## c-elemental silicon, pair made of F at an interstitial site and C at an interstitial site, charge 0, Cs symmetry, local vibrational mode: the highest of 3
PBEsol at r2SCAN's lattice results
harmonic wavenumber (64-site cell, one k-point): 892 cm-1

## alpha-quartz silicon(IV) oxide [#154], pair made of O-site N and Si-site C, charge -1, C1 symmetry, local vibrational mode: the highest of 4, shared by the defect's C and N
HSE06 at r2SCAN's lattice results
remark: its lab check passed, but had no case like this; the structure may be metastable in r2SCAN
harmonic wavenumber: 1462 cm-1

## β-trisilicon tetranitride [#176], pair made of Si-site Ti and Si-site C, charge 0, Cs symmetry, local vibrational mode: the 2nd highest of 2, mostly of atoms other than the defect's C, in a phonon gap
HSE06 at r2SCAN's lattice results
remark: its lab check passed, but had no case like this; may lie within the host's longitudinal optical band
harmonic wavenumber: 785 cm-1

## wurtzite gallium mononitride [#186], pair made of a N interstitial and a N interstitial, charge +2, Cs symmetry, local vibrational mode: the 5th highest of 8 found about its light atoms, in a phonon gap
r2SCAN meta-GGA results
remark: its lab check passed, but had no case like this; the defect has a further local mode, which wasn't calculated
harmonic wavenumber: 497 cm-1
harmonic wavenumber (¹⁵N in place of ¹⁴N at both of the defect's N): 495 cm-1

## HfO2(-111) (monoclinic, hydroxylated, terminal OH 2.3/nm², bridging OH 2.3/nm²), band of the O-H stretch of hydrogen-bonded OH bonded to two Hf (2 modes per cell) at the reacting site before the step O-H* + SiMe3(NMe2) → O-SiMe3* + HNMe2, cell covering 1.3 square nanometres
DFT (PBEsol) results
remark: such values missed their lab check in r2SCAN+rVV10
harmonic wavenumber (intensity-weighted mean): 2684 cm-1

## 4H-carborundum, Si-site B, 4H polytype, charge -1, C3v symmetry, local vibrational mode: the highest of 3, mostly of atoms other than the defect's B, in a phonon gap
RPBE at r2SCAN's lattice results
remark: its lab check passed, but had no case like this
harmonic wavenumber: 718 cm-1

## α-aluminium oxide, pair made of H at an interstitial site and Al-site Zr, charge -1, C3 symmetry, local vibrational mode: the 2nd highest of 2, 2-fold degenerate
r2SCAN meta-GGA results
harmonic wavenumber: 1201 cm-1
harmonic wavenumber (from the fewer displacements used to compare functionals): 1209 cm-1
harmonic wavenumber (D in place of the defect's H): 890 cm-1